First-principles data

At the DD-PBE0 on HSE06 geometries level, the F-F pair (F_O–F_i) in monoclinic ZrO2 (charge +1, spin 1/2, on the O site with 3 Zr at a mean 2.09 Å, about C1 symmetry, nucleus: Zr with 7 O at 2.05 to 2.27 Å, 3.53 Å from the atom with the most spin) (remark: the isotropic part is numerically unsure by about 3 MHz; the isotropic part lacks core polarization) shows an isotropic hyperfine parameter a for zirconium-91 of 1.60 MHz.